* L12 AuNi3: AM05 density of states within about 0.2 eV of the Fermi level 1.715 states/eV per atom, mean Fermi velocity 2.160 10⁵ m/s, spin polarisation near the Fermi level -77.48 %, largest spin moment on one atom 0.526 μB
* V2Nb4C3 in P-3m1, #164: r2SCAN+SOC energy of formation -0.56 eV/atom
* ZnSc2ZrN4 in I-4, #82: PBEsol0 calculated band gap 4.42 eV
* NaGaIn2Br6 in R-3, #148: PET-MAD-S 1.6 (machine-learned potential) volume 30.9 Å³/atom
* MgLu2GeO6 in R3, #146: DFT (PBEsol) static permittivity 13.9
* NbMo2Si6 in C222, #21, +1% biaxial strain in the (001) plane: r2SCAN+rVV10 density of states within about 0.2 eV of the Fermi level 0.262 states/eV per atom, energy relative to the unstrained cell 3.736 meV/atom, mean in-plane stress, positive in tension 4.221 GPa
* MgMoAu2 in P4/mmm, #123, on the lattice of MgMoIr2: DFT (r2SCAN) resistivity times mean free path, ρλ (along c) 25.69 10⁻¹⁶ Ω m²
* MgCdHg2Se4 in I-42m, #121, +1.6% uniaxial strain along [100]: PET-OMAD-S+D3(BJ) (machine-learned potential) (remark: without LO-TO splitting) top optical phonon 290 cm-1
* AgCuAl6 in P4/mmm, #123: hybrid DFT (HSE06) calculated band gap 0.00 eV
* Fr2NaGaCl5F in I4mm: DFT (r2SCAN) static permittivity 9.2
* Ag2In2SeSTe2 in P1, #1: DFT (r2SCAN) lowest optical phonon at the zone centre (negative if imaginary) 27.04 cm⁻¹
* SrZrPd2 in P4/mmm, #123, -1.5% biaxial strain in the (001) plane: DFT (PBEsol) lowest optical phonon at the zone centre (negative if imaginary) 69.22 cm⁻¹
* Hg2Ge2P3As in C2, #5: DFT (PBEsol) bulk modulus 71 GPa
* Ba2RuCuN in P4/mmm, #123: DFT (PBEsol) elastic constant C33 309.9 GPa, elastic constant C44 15.23 GPa, Poisson's ratio (Hill average) 0.296, longitudinal speed of sound in a polycrystal 4.067 km/s, transverse speed of sound in a polycrystal 2.189 km/s, elastic Debye temperature 253.2 K
* MgGaAl in I4mm: HSE12s volume 18.4 Å³/atom
* Al4As2PSb in I-4, #82: DFT (PBEsol) elastic constant C13 52.81 GPa, elastic constant C33 103.2 GPa, elastic constant C44 48.56 GPa, Poisson's ratio (Hill average) 0.272, Vickers hardness (empirical estimate) 5.680 GPa, longitudinal speed of sound in a polycrystal 5.769 km/s
* NiMoF6 in R-3, #148: DFT (PBEsol) volume 12.7 Å³/atom
* Ru2PtAl3 in P4/mmm: PET-OMat-S (machine-learned potential) elastic constant C44 99.17 GPa, Poisson's ratio (Hill average) 0.291, longitudinal speed of sound in a polycrystal 5.748 km/s, transverse speed of sound in a polycrystal 3.120 km/s, elastic Debye temperature 431.6 K
* Ba4HfGe3O12 in P4/mmm: DFT (r2SCAN) (remark: without LO-TO splitting) top optical phonon 771 cm-1
* CsSbSTe in R3m, #160: PBEsol0+SOC calculated smallest direct gap 2.410 eV
* Sr2Ca2Mg2SbAsP2 in Cm, #8: MACE-MPA-0 (machine-learned potential) energy of formation -1.02 eV/atom
* InGa4P2As3 in R3m, #160, at 2 GPa: PET-OMAD-S (machine-learned potential) (remark: without LO-TO splitting) top optical phonon 373 cm-1
* Pd5Al3 in Cmmm, #65, on the lattice of Ni5Al3: rMS-RPBEl density of states within about 0.2 eV of the Fermi level 0.268 states/eV per atom
* CaAgSCl in R-3m, #166: rVV10 bulk modulus 36 GPa